DFT results

DFT-PBE gives Hf2NbO6 (P-3m1) (-2.4% uniaxial strain along [0001]) an average Poisson strain of 0.963 %.
DFT (r2SCAN) predicts that trigonal La2Y2Lu2O9 (No. 156) (+2.4% uniaxial strain along [0001]) has an average Poisson strain of -0.608 %.
DFT-PBE gives tetragonal Fe2Co3Pt3 (No. 115) (+1.2% uniaxial strain along [001]) an average Poisson strain of -0.430 %.
DFT-PBE gives LaYO3 (P3m1) (-0.75% uniaxial strain along [1-100]) an average Poisson strain of 0.375 %.
DFT-PBE predicts that trigonal MgCdZnO3 (No. 156) (+0.75% uniaxial strain along [1-100]) has an average Poisson strain of -0.226 %.
DFT-PBEsol predicts that tetragonal CoNi3Ge2Si2 (No. 99) (+1.6% uniaxial strain along [001]) has an average Poisson strain of -0.498 %.
DFT-PBE gives hexagonal Mn3Ir2Al3 (No. 187) (-1% uniaxial strain along [0001]) an average Poisson strain of 0.112 %.
DFT (r2SCAN) predicts that anti-K2NiF4-type Ba4Sb2O (+3% uniaxial strain along [110]) has an average Poisson strain of -0.722 %.
DFT-PBE predicts that rhombohedral Hf3ZrCN3 (No. 160) (+0.5% uniaxial strain along [0001]) has an average Poisson strain of -0.125 %.
DFT (r2SCAN) predicts that trigonal Ti2W2AlC3 (No. 156) (-2% uniaxial strain along [0001]) has an average Poisson strain of 0.461 %.
DFT-PBEsol predicts that hexagonal TaWCo6 (No. 187) (-3% uniaxial strain along [0001]) has an average Poisson strain of 0.812 %.
rev-vdW-DF2 gives hexagonal BN (-2% uniaxial strain along [11-20]) an average Poisson strain of 0.148 %.